{"compound": "GeS2", "space_group": "I-43m, No. 217", "method": "r²SCAN+rVV10", "enthalpy of formation [eV atom⁻¹]": -0.36, "expt.": "GeS2 (phase not stated): formation enthalpy = -125.4 kJ/mol (298 K)"}
{"compound": "IrSnMg2SbO8", "space_group": "C2, No. 5", "method": "HSE", "enthalpy of formation [eV atom⁻¹]": -1.76}
{"compound": "titanite-type TaAlCaO5", "method": "HSE", "enthalpy of formation [eV atom⁻¹]": -3.16}
{"compound": "Zr5CdP4Te2", "space_group": "P-3m1", "method": "r²SCAN", "enthalpy of formation [eV atom⁻¹]": -1.25}
{"compound": "ZnSbO3F", "space_group": "Immm, No. 71", "method": "r²SCAN+rVV10", "enthalpy of formation [eV atom⁻¹]": -1.91}
{"compound": "RuTi2SrSb", "space_group": "P4/nmm, No. 129", "method": "r²SCAN", "enthalpy of formation [eV atom⁻¹]": -0.72}
{"compound": "TlIn4Al6IrO18", "space_group": "P-31m", "method": "r²SCANh", "enthalpy of formation [eV atom⁻¹]": -2.37}
{"compound": "Ba4IrO7", "space_group": "P-1", "method": "r²SCAN", "enthalpy of formation [eV atom⁻¹]": -2.31}
{"compound": "Cu2LiKSi4O10F2", "space_group": "P-1, No. 2", "method": "r²SCAN+U", "enthalpy of formation [eV atom⁻¹]": -2.65}
{"compound": "GaFe3La2Ba4O12F2", "space_group": "P4mm, No. 99", "method": "r²SCAN+U", "enthalpy of formation [eV atom⁻¹]": -2.90}
{"compound": "CoFe3Y2", "space_group": "R-3m, No. 166", "method": "r²SCAN", "enthalpy of formation [eV atom⁻¹]": -0.05}
{"compound": "Re8AgTe8Se8Cl31", "space_group": "P1, No. 1", "method": "HSE06+D3", "enthalpy of formation [eV atom⁻¹]": -0.65}
{"compound": "Fe2TiHf", "space_group": "P4/mmm, No. 123", "method": "GGA-PBEsol", "enthalpy of formation [eV atom⁻¹]": -0.35}
{"compound": "(H3O)6Sn2SbCl18·24H2O", "space_group": "P-1, No. 2", "system": "no spin", "method": "r²SCAN+rVV10", "enthalpy of formation [eV atom⁻¹]": -1.08}
{"compound": "Mo7C6", "space_group": "Imm2, No. 44", "method": "GGA-PBEsol", "enthalpy of formation [eV atom⁻¹]": -0.07}
{"compound": "ThSiS4", "space_group": "P2_1/c, No. 14", "method": "GGA-PBEsol", "enthalpy of formation [eV atom⁻¹]": -1.30}
{"compound": "VAlO4", "space_group": "Cmcm, No. 63", "method": "r²SCAN+U", "enthalpy of formation [eV atom⁻¹]": -2.77}
{"compound": "CuYOTe", "space_group": "P4/nmm, No. 129", "method": "r²SCAN", "enthalpy of formation [eV atom⁻¹]": -2.02}
{"compound": "Sc2BaSe4", "space_group": "Pmmn, No. 59", "method": "r²SCAN", "enthalpy of formation [eV atom⁻¹]": -2.12}
{"compound": "Ca3WO6", "space_group": "R-3", "method": "r²SCAN", "enthalpy of formation [eV atom⁻¹]": -3.08, "expt.": "Ca3WO6 (P21/c): formation enthalpy = -3.0372 eV/atom (298 K)"}
{"compound": "KGeTaO5", "space_group": "Pnna", "method": "r²SCAN", "enthalpy of formation [eV atom⁻¹]": -2.51}
{"compound": "Cr6Al4Zn2Te15", "space_group": "P31m, No. 157", "method": "r²SCAN+rVV10", "enthalpy of formation [eV atom⁻¹]": -0.48}
{"compound": "Ga3PSe2", "space_group": "R3m", "method": "vdW-DF-cx", "enthalpy of formation [eV atom⁻¹]": -0.48}
{"compound": "Ni2Cu2Zn3Sn", "space_group": "P-4m2", "method": "HSE", "enthalpy of formation [eV atom⁻¹]": -0.15}